First-principles data

| formula | system | method | remark | result |
|---|---|---|---|---|
| bare, unpassivated (-111) surface of the monoclinic polymorph of ZrO2 | surface Zr atom (bonded to 6 O, and to Cl of the adsorbate; 1.3 Å below the adsorbate-free surface's top heavy atom) beside the adsorbed product of the step MoO2Cl2 → MoO2Cl* + Cl*, θ = 0.75 nm⁻² | HSE06 ΔSCF on r2SCAN+rVV10 geometries | its lab check passed, but had no case like this; the product may have lower forms; less sure for a transition metal in a compound | zirconium 3d5/2 core-electron binding energy shift (ΔCEBE) from the same level in the substrate 0.04 eV |
| 0.25 ML O(fcc)/Ir(111)-(2×2) | Zr atom (bonded to 4 N, and to O and Ir of the surface) of intact adsorbed Zr(NMe2)4, θ = 0.98 nm⁻² | PBEsol ΔSCF on r2SCAN+rVV10 geometries | not checked against measurements; less sure for a transition metal in a compound | core-level Zr 3d5/2 binding-energy shift (relative to Zr bonded to 4 N in gaseous Zr(NMe2)4, after adding the adsorbate-free surface's work function) 0.70 eV |
| bare ZrN(100) | surface Zr atom (bonded to 5 N; 0.1 Å below the surface's top heavy atom; one of 13 alike) | PBEsol ΔSCF on r2SCAN+rVV10 geometries | its lab check passed, but had no case like this | zirconium 3d5/2 core-electron binding energy shift (ΔCEBE) from the same level in the substrate 0.13 eV |
| bare Cu(111) | Zr atom (bonded to 4 Cl, and to 5 Cu of the surface) of intact adsorbed ZrCl4, coverage 1.14 per nm² | r2SCAN ΔSCF on r2SCAN+rVV10 geometries | not checked against measurements; less sure for a transition metal in a compound | zirconium 3d5/2 core-electron binding energy shift (ΔCEBE) from Zr bonded to 4 Cl in gaseous ZrCl4, after addition of the work function of the surface without adsorbate -3.91 eV; Zr 3d5/2 binding-energy shift excluding final-state relaxation, with the pre-adsorption surface work function added (reference: Zr bonded to 4 Cl in gas-phase ZrCl4) -0.55 eV; final-state (FS) term of the Zr 3d5/2 CLS (ref. Zr bound to 4 Cl in ZrCl4 gas, adsorbate-free surface WF added) -3.36 eV |
| Si3N4 (amorphous, 4.3 NH2 + 4.3 NH per nm²) | Zr atom (bonded to 4 Cl, and to 2 N of the surface) of intact adsorbed ZrCl4, θ = 0.86 nm⁻² | PBEsol ΔSCF on r2SCAN+rVV10 geometries | not checked against measurements; one small patch, and a learned potential made the glass; the surface is metastable, as it has a lower form; less sure, as electrons probably drifted into a level that the hole pulls down; less sure for a transition metal in a compound | shift in Zr 3d5/2 core ionisation energy relative to zirconium attached to 4 Cl in ZrCl4 gas -3.15 eV |
| clean (110) surface of molybdenum | Zr atom (bonded to 3 N and 5 C) of intact adsorbed ZrCp(NMe2)3, θ = 0.89 nm⁻² | PBEsol ΔSCF on r2SCAN+rVV10 geometries | not checked against measurements; less sure for a transition metal in a compound | core-level Zr 3d5/2 binding-energy shift (relative to Zr bonded to 3 N and 5 C in gaseous ZrCp(NMe2)3, after adding the adsorbate-free surface's work function) -0.30 eV |
| hydroxyl-terminated α-Al2O3(0001) at a bridging OH coverage of 15.3 nm⁻² | Zr atom (in C9H17N2Zr; bonded to 2 N and 5 C, and to 3 O of the surface) of the adsorbed product of the step O-H* + ZrCp(NMe2)3 → O-Zr(C5H5)(NMe2)2* + HNMe2, θ = 0.73 nm⁻² | PBEsol ΔSCF on r2SCAN+rVV10 geometries | not checked against measurements; the product may have lower forms; less sure for a transition metal in a compound | core-level Zr 3d5/2 binding-energy shift (relative to Zr bonded to 3 N and 5 C in gaseous ZrCp(NMe2)3) -0.40 eV |
| clean AlN(10-10) | Zr atom (bonded to 4 Cl, and to 2 N of the surface) of intact adsorbed ZrCl4, θ = 1.08 nm⁻² | HSE06 ΔSCF on r2SCAN+rVV10 geometries | not checked against measurements; less sure, as electrons probably drifted into a level that the hole pulls down; less sure for a transition metal in a compound | shift in Zr 3d5/2 core ionisation energy relative to zirconium attached to 4 Cl in ZrCl4 gas -2.07 eV |
| clean NiAl(110) | Zr atom (bonded to 4 N, and to Ni of the surface) of intact adsorbed Zr(NMe2)4, θ = 1.08 nm⁻² | PBEsol ΔSCF on r2SCAN+rVV10 geometries | not checked against measurements; less sure for a transition metal in a compound | core-level Zr 3d5/2 binding-energy shift (relative to Zr bonded to 4 N in gaseous Zr(NMe2)4, after adding the adsorbate-free surface's work function) -0.02 eV |
| gaseous tetramethoxozirconium (Zr(OMe)4) | Zr atom (bonded to 4 O), isolated molecule | PBEsol ΔSCF on r2SCAN+rVV10 geometries | its lab check passed, but lacked some of these elements; less sure for a transition metal in a compound | shift in Zr 3d5/2 core ionisation energy relative to zirconium attached to 4 Cl in ZrCl4 gas -2.37 eV |
| clean Si(100)-p(2×2) with buckled dimers | Zr atom (bonded to 3 N and 5 C, and to Si of the surface) of intact adsorbed ZrCp(NMe2)3, θ = 0.85 nm⁻² | r2SCAN ΔSCF on r2SCAN+rVV10 geometries | not checked against measurements; partly dissociated, with a bond stretched by over 18%; less sure, as electrons probably drifted into a level that the hole pulls down; less sure for a transition metal in a compound | core-level Zr 3d5/2 binding-energy shift (relative to Zr bonded to 3 N and 5 C in gaseous ZrCp(NMe2)3) 0.86 eV; final-state (screening) part of the Zr 3d5/2 shift (relative to Zr bonded to 3 N and 5 C in gaseous ZrCp(NMe2)3) -2.18 eV |
| α-cristobalite SiO2(101) with 4.9 single silanols per nm² | Zr atom (in C7H13N2Zr; bonded to 2 N and 5 C, and to O of the surface) of the adsorbed product of the step O-Zr(C5H5)(NMe2)2* + NH3 → O-Zr(C5H5)(NH2)(NMe2)* + HNMe2 (earlier: ZrCp(NMe2)3 binds at O-H and loses NMe2 as HNMe2), coverage 0.61 per nm² | HSE06 ΔSCF on r2SCAN+rVV10 geometries | not checked against measurements; the product may have lower forms; less sure for a transition metal in a compound | core-level Zr 3d5/2 binding-energy shift (relative to Zr bonded to 3 N and 5 C in gaseous ZrCp(NMe2)3) 1.04 eV |
| amorphous InGaZnO4 with 6.9 OH per nm² | Zr atom (in C11H24N3Zr; bonded to 3 N and 5 C, and to O of the surface) of reacted ZrCp(NMe2)3 (turned into C11H24N3Zr (with H from the slab, on Ga and O)), coverage 0.86 per nm² | PBEsol ΔSCF on r2SCAN+rVV10 geometries | not checked against measurements; one small patch, and a learned potential made the glass; the surface is metastable, as it has a lower form; other products may be lower; less sure for a transition metal in a compound | core-level Zr 3d5/2 binding-energy shift (relative to Zr bonded to 3 N and 5 C in gaseous ZrCp(NMe2)3) 0.96 eV |